Calculated properties

r²SCAN gives Au2BaGa (space group R-3m) (lattice fixed to that of BaCu2Ga) a resistivity from phonons at 300 K (in the basal plane) of 11.81 μΩ cm, a resistivity from phonons at 300 K (along c) of 70.66 μΩ cm, an electron-phonon coupling constant λ of 0.516 and an electrons' mean free path at 300 K of 7.630 nm.

r²SCAN predicts that Mg3Y3AgSi2 (space group P-62m) (remark: doubtful) has a resistivity from phonons at 300 K (in the basal plane) of 144.5 μΩ cm, a resistivity from phonons at 300 K (along c) of 26.73 μΩ cm, an electron-phonon coupling constant λ of 0.180 and an electrons' mean free path at 300 K of 10.59 nm.

r²SCAN gives RhSnSr (space group P4/nmm) a resistivity from phonons at 300 K (in the basal plane) of 33.63 μΩ cm, a resistivity from phonons at 300 K (along c) of 42.91 μΩ cm, an electron-phonon coupling constant λ of 0.326 and an electrons' mean free path at 300 K of 5.882 nm.

r²SCAN predicts that SSc2Te (space group P6_3/mmc) (ε_biax = -3.6% in the (0001) plane) has a resistivity from phonons at 300 K (in the basal plane) of 20.01 μΩ cm, a resistivity from phonons at 300 K (along c) of 33.92 μΩ cm, an electron-phonon coupling constant λ of 0.127 and an electrons' mean free path at 300 K of 17.18 nm.

r²SCAN gives SrGaSi (space group I41md) a resistivity from phonons at 300 K (in the basal plane) of 84.52 μΩ cm, a resistivity from phonons at 300 K (along c) of 86.67 μΩ cm, an electron-phonon coupling constant λ of 1.261 and an electrons' mean free path at 300 K of 2.351 nm.

r²SCAN gives W2AlC (space group P63/mmc) (on the lattice of Ti2AlC) a resistivity from phonons at 300 K (in the basal plane) of 33.95 μΩ cm, a resistivity from phonons at 300 K (along c) of 66.16 μΩ cm, an electron-phonon coupling constant λ of 0.899 and an electrons' mean free path at 300 K of 2.936 nm.

r²SCAN gives CuP2Zr (space group P4/nmm) a resistivity from phonons at 300 K (in the basal plane) of 21.87 μΩ cm, a resistivity from phonons at 300 K (along c) of 74.59 μΩ cm, an electron-phonon coupling constant λ of 0.562 and an electrons' mean free path at 300 K of 5.281 nm.

r²SCAN gives N2SiTi3 (space group P6_3/mmc) (lattice fixed to that of Ti3GeN2) a resistivity from phonons at 300 K (in the basal plane) of 51.82 μΩ cm, a resistivity from phonons at 300 K (along c) of 66.35 μΩ cm, an electron-phonon coupling constant λ of 0.553 and an electrons' mean free path at 300 K of 3.246 nm.

r²SCAN gives Ru4Zn2GaGe (space group P4/mmm) a resistivity from phonons at 300 K (in the basal plane) of 14.66 μΩ cm, a resistivity from phonons at 300 K (along c) of 15.14 μΩ cm, an electron-phonon coupling constant λ of 0.535 and an electrons' mean free path at 300 K of 4.054 nm.

r²SCAN predicts that Ti3Cu4Sn2 (space group P-62m) (remark: doubtful) has a resistivity from phonons at 300 K (in the basal plane) of 288.3 μΩ cm, a resistivity from phonons at 300 K (along c) of 98.52 μΩ cm, an electron-phonon coupling constant λ of 0.439 and an electrons' mean free path at 300 K of 1.992 nm.

r²SCAN gives Al3Au2CuY3 (space group P-62m) a resistivity from phonons at 300 K (in the basal plane) of 42.59 μΩ cm, a resistivity from phonons at 300 K (along c) of 14.46 μΩ cm, an electron-phonon coupling constant λ of 0.283 and an electrons' mean free path at 300 K of 8.086 nm.

r²SCAN gives IrPdTi6 (space group I4/mmm) a resistivity from phonons at 300 K (in the basal plane) of 67.24 μΩ cm, a resistivity from phonons at 300 K (along c) of 125.7 μΩ cm, an electron-phonon coupling constant λ of 0.736 and an electrons' mean free path at 300 K of 1.894 nm.

GGA-PBEsol predicts that CaInLa2N (space group P4/mmm) (lattice fixed to that of SrLa2InN) has a resistivity from phonons at 300 K (in the basal plane) of 90.94 μΩ cm, a resistivity from phonons at 300 K (along c) of 90.44 μΩ cm, an electron-phonon coupling constant λ of 0.427 and an electrons' mean free path at 300 K of 3.764 nm.

r²SCAN gives BaCu2Ga (space group R-3m) a resistivity from phonons at 300 K (in the basal plane) of 15.67 μΩ cm, a resistivity from phonons at 300 K (along c) of 143.2 μΩ cm, an electron-phonon coupling constant λ of 0.535 and an electrons' mean free path at 300 K of 6.336 nm.

r²SCAN predicts that CInZr2 (space group R-3m) has a resistivity from phonons at 300 K (in the basal plane) of 11.76 μΩ cm, a resistivity from phonons at 300 K (along c) of 47.25 μΩ cm, an electron-phonon coupling constant λ of 0.216 and an electrons' mean free path at 300 K of 13.12 nm.

GGA-PBEsol predicts that Ge2PdYZn (space group I-4m2) (lattice fixed to that of YPdZnSi2) has a resistivity from phonons at 300 K (in the basal plane) of 13.54 μΩ cm, a resistivity from phonons at 300 K (along c) of 17.14 μΩ cm, an electron-phonon coupling constant λ of 0.233 and an electrons' mean free path at 300 K of 15.06 nm.